DFT results

crystal & space group & theory & theoretical widest gap near the Fermi level [eV] & theoretical gap between filled and empty levels [eV] \\
\hline
BaZnCO$_{3}$F$_{2}$ & No. 176 & HISS & 8.293 & 8.293 \\